Compound	Space group	Case	Method	Remark	Result
Ca6SeTe5	C2/m	Bi substituting for Te (site 1 of 3), substitution level 1/20	r²SCAN+D3(BJ)	doubtful: it includes the strain energy of another functional's geometry	substitution energy 2.92 eV
Y6In2NO	Fm-3m	S substituting for N, doped with 25% sulfur	HISS	-	DOS within ~0.4 eV of E_F 0.435 states/eV per atom